Computed values

[r2SCAN+rVV10 shifted to the HSE06 gap] orthorhombic antimony triselenide [Pnma, #62]: n(0) = 3.21, high-frequency relative permittivity = 10.3, index of refraction at 589 nm = 3.80, birefringence in the long-wavelength limit = 0.089, birefringence at a wavelength of 589 nm = 0.214, direct optical absorption onset E_onset at 1 μm⁻¹ = 1.29 eV; vs experiment: refractive index = 5.132 (at 633 nm, crystalline state, ellipsometry), electronic permittivity = 13.7 (along a, 300 K, infrared reflectance)
[r2SCAN+rVV10 shifted to the HSE06 gap] Rb2PuCl6 [P6_3mc, #186]: n(0) = 1.76, high-frequency relative permittivity = 3.09, index of refraction at 589 nm = 1.80, birefringence in the long-wavelength limit = 0.037, birefringence at a wavelength of 589 nm = 0.046, Abbe value = 20
[r2SCAN shifted to the HSE06 gap] CsUNpO6 [Imma, #74]: n(0) = 1.98, high-frequency relative permittivity = 3.94, index of refraction at 589 nm = 2.05, birefringence in the long-wavelength limit = 0.049, birefringence at a wavelength of 589 nm = 0.057, Abbe value = 19
[r2SCAN shifted to the HSE06 gap] K3Tl3CoO8 [R-3m, #166]: n(0) = 2.14, high-frequency relative permittivity = 4.57, index of refraction at 589 nm = 2.27, birefringence in the long-wavelength limit = 0.282, birefringence at a wavelength of 589 nm = 0.348, direct optical absorption onset E_onset at 1 μm⁻¹ = 2.80 eV
[r2SCAN shifted to the HSE06 gap] PtRu2O6 [P-3m1, #164]: n(0) = 3.55, high-frequency relative permittivity = 12.6, index of refraction at 589 nm = 4.21, birefringence in the long-wavelength limit = 0.127, birefringence at a wavelength of 589 nm = 0.762, direct optical absorption onset E_onset at 1 μm⁻¹ = 1.41 eV
[r2SCAN shifted to the HSE06 gap] strontium magnesium molybdate (Sr2MgMoO6) [Fm-3m, #225]: n(0) = 2.16, high-frequency relative permittivity = 4.67, index of refraction at 589 nm = 2.26, Abbe value = 16, direct optical absorption onset E_onset at 1 μm⁻¹ = 3.66 eV, theoretical E_onset − E_g = 0.26 eV
[r2SCAN+rVV10 shifted to the HSE06 gap] HgGaAlSe4 [I-4, #82]: n(0) = 2.61, high-frequency relative permittivity = 6.84, index of refraction at 589 nm = 2.88, birefringence in the long-wavelength limit = 0.060, birefringence at a wavelength of 589 nm = 0.090, direct optical absorption onset E_onset at 1 μm⁻¹ = 2.34 eV
[r2SCAN shifted to the HSE06 gap + SOC] KNaTeCl6 [P312, #149]: n(0) = 1.91, high-frequency relative permittivity = 3.65, index of refraction at 589 nm = 2.01, birefringence in the long-wavelength limit = 0.009, birefringence at a wavelength of 589 nm = 0.012, Abbe value = 11
[r2SCAN+U+rVV10 shifted to the HSE06 gap] TlSrMnBr5 [C2/c, #15]: n(0) = 1.82, high-frequency relative permittivity = 3.32, index of refraction at 589 nm = 1.87, birefringence in the long-wavelength limit = 0.052, birefringence at a wavelength of 589 nm = 0.058, Abbe value = 26
[r2SCAN shifted to the HSE06 gap] Cu4Mo5O17 [P-1, #2]: n(0) = 2.90, high-frequency relative permittivity = 8.39, index of refraction at 589 nm = 4.00, birefringence in the long-wavelength limit = 0.182, birefringence at a wavelength of 589 nm = 0.580, direct optical absorption onset E_onset at 1 μm⁻¹ = 1.77 eV
[r2SCAN+rVV10 shifted to the HSE06 gap] CH8N3O4PS [C2/c]: n(0) = 1.68, high-frequency relative permittivity = 2.81, index of refraction at 589 nm = 1.70, birefringence in the long-wavelength limit = 0.043, birefringence at a wavelength of 589 nm = 0.043, Abbe value = 38
[r2SCAN+rVV10 shifted to the HSE06 gap] Tl2Hg3Te4 [C2/c, #15]: n(0) = 3.53, high-frequency relative permittivity = 12.4, index of refraction at 589 nm = 4.62, birefringence in the long-wavelength limit = 0.354, birefringence at a wavelength of 589 nm = 1.080, direct optical absorption onset E_onset at 1 μm⁻¹ = 1.61 eV
[r2SCAN+rVV10 shifted to the HSE06 gap] CsSnSb [P6_3mc, #186]: n(0) = 3.24, high-frequency relative permittivity = 10.5, index of refraction at 589 nm = 3.82, birefringence in the long-wavelength limit = 0.347, birefringence at a wavelength of 589 nm = 1.042, direct optical absorption onset E_onset at 1 μm⁻¹ = 0.72 eV
[r2SCAN+U shifted to the HSE06 gap] InV2O6 [C2]: n(0) = 2.52, high-frequency relative permittivity = 6.36, index of refraction at 589 nm = 3.01, birefringence in the long-wavelength limit = 0.349, birefringence at a wavelength of 589 nm = 0.636, direct optical absorption onset E_onset at 1 μm⁻¹ = 1.99 eV
[r2SCAN shifted to the HSE06 gap + SOC] LaI2F [P6_3/mmc, #194]: n(0) = 2.08, high-frequency relative permittivity = 4.34, index of refraction at 589 nm = 2.16, birefringence in the long-wavelength limit = 0.060, birefringence at a wavelength of 589 nm = 0.068, Abbe value = 18
[r2SCAN+rVV10 shifted to the HSE06 gap] C32H32Br2N4Pd [P-1, #2]: n(0) = 1.77, high-frequency relative permittivity = 3.14, index of refraction at 589 nm = 1.82, birefringence in the long-wavelength limit = 0.173, birefringence at a wavelength of 589 nm = 0.193, Abbe value = 22
[r2SCAN+rVV10 shifted to the HSE06 gap] CaNdInBr6 [P-31c, #163]: n(0) = 1.91, high-frequency relative permittivity = 3.67, index of refraction at 589 nm = 1.99, birefringence in the long-wavelength limit = 0.013, birefringence at a wavelength of 589 nm = 0.011, Abbe value = 17
[r2SCAN+rVV10 shifted to the HSE06 gap] Rb2HfIBr5 [I4mm, #107]: n(0) = 1.91, high-frequency relative permittivity = 3.66, index of refraction at 589 nm = 1.98, birefringence in the long-wavelength limit = 0.023, birefringence at a wavelength of 589 nm = 0.031, Abbe value = 18
[r2SCAN shifted to the HSE06 gap] EuGaTeO6 [P-31c, #163]: n(0) = 1.88, high-frequency relative permittivity = 3.53, index of refraction at 589 nm = 1.93, birefringence in the long-wavelength limit = 0.027, birefringence at a wavelength of 589 nm = 0.043, Abbe value = 19
[r2SCAN+rVV10 shifted to the HSE06 gap] LiCaUS4 [Imma, #74]: n(0) = 2.24, high-frequency relative permittivity = 5.02, index of refraction at 589 nm = 2.37, birefringence in the long-wavelength limit = 0.208, birefringence at a wavelength of 589 nm = 0.255, direct optical absorption onset E_onset at 1 μm⁻¹ = 2.97 eV
[r2SCAN+rVV10 shifted to the HSE06 gap] Zr3TeBr7 [P3m1]: n(0) = 2.45, high-frequency relative permittivity = 6.02, index of refraction at 589 nm = 2.69, birefringence in the long-wavelength limit = 0.295, birefringence at a wavelength of 589 nm = 0.110, direct optical absorption onset E_onset at 1 μm⁻¹ = 1.31 eV
[r2SCAN+rVV10 shifted to the HSE06 gap] barium hafnium sulfide (BaHfS3) [R-3, #148]: n(0) = 2.40, high-frequency relative permittivity = 5.76, index of refraction at 589 nm = 2.54, birefringence in the long-wavelength limit = 0.020, birefringence at a wavelength of 589 nm = 0.028, Abbe value = 12
[r2SCAN shifted to the HSE06 gap] Rb2CaHgF6 [Fm-3m]: n(0) = 1.50, high-frequency relative permittivity = 2.24, index of refraction at 589 nm = 1.51, Abbe value = 68, direct optical absorption onset E_onset at 1 μm⁻¹ = 5.72 eV, theoretical E_onset − E_g = 0.42 eV
[r2SCAN+rVV10 shifted to the HSE06 gap] Fr2AgScBr6 [Fm-3m, #225]: n(0) = 1.92, high-frequency relative permittivity = 3.68, index of refraction at 589 nm = 1.97, Abbe value = 24, direct optical absorption onset E_onset at 1 μm⁻¹ = 4.31 eV, theoretical E_onset − E_g = 0.19 eV
[r2SCAN+rVV10 shifted to the HSE06 gap] LiTlThCl6 [P-31c, #163]: n(0) = 1.76, high-frequency relative permittivity = 3.10, index of refraction at 589 nm = 1.79, birefringence in the long-wavelength limit = 0.003, birefringence at a wavelength of 589 nm = 0.003, Abbe value = 35
[r2SCAN+U+rVV10 shifted to the HSE06 gap] NaBaMnCl6 [C2, #5]: n(0) = 1.80, high-frequency relative permittivity = 3.23, index of refraction at 589 nm = 1.73, birefringence in the long-wavelength limit = 0.161, birefringence at a wavelength of 589 nm = 0.307, direct optical absorption onset E_onset at 1 μm⁻¹ = 1.97 eV
[r2SCAN+rVV10 shifted to the HSE06 gap] ThSe2Br2 [C2/m, #12]: n(0) = 2.22, high-frequency relative permittivity = 4.92, index of refraction at 589 nm = 2.33, birefringence in the long-wavelength limit = 0.238, birefringence at a wavelength of 589 nm = 0.291, direct optical absorption onset E_onset at 1 μm⁻¹ = 2.80 eV
[r2SCAN shifted to the HSE06 gap] Ca3MgO4 [Pmmm, #47]: n(0) = 1.80, high-frequency relative permittivity = 3.25, index of refraction at 589 nm = 1.83, birefringence in the long-wavelength limit = 0.003, birefringence at a wavelength of 589 nm = 0.003, Abbe value = 46
[r2SCAN+rVV10 shifted to the HSE06 gap] Rb2TmYSe4 [P2/m, #10]: n(0) = 2.26, high-frequency relative permittivity = 5.10, index of refraction at 589 nm = 2.39, birefringence in the long-wavelength limit = 0.096, birefringence at a wavelength of 589 nm = 0.133, Abbe value = 12
[r2SCAN+rVV10 shifted to the HSE06 gap] Tl2Tb2HfSe6 [C2/m]: n(0) = 2.71, high-frequency relative permittivity = 7.32, index of refraction at 589 nm = 3.02, birefringence in the long-wavelength limit = 0.051, birefringence at a wavelength of 589 nm = 0.110, direct optical absorption onset E_onset at 1 μm⁻¹ = 2.55 eV
[r2SCAN+U shifted to the HSE06 gap] TlMnCr2O8 [C2/m]: n(0) = 2.14, high-frequency relative permittivity = 4.57, index of refraction at 589 nm = 2.25, birefringence in the long-wavelength limit = 0.110, birefringence at a wavelength of 589 nm = 0.143, Abbe value = 13
[r2SCAN+U+rVV10 shifted to the HSE06 gap] RbTiSn2Cl8 [P-1]: n(0) = 1.95, high-frequency relative permittivity = 3.80, index of refraction at 589 nm = 2.01, birefringence in the long-wavelength limit = 0.094, birefringence at a wavelength of 589 nm = 0.113, Abbe value = 20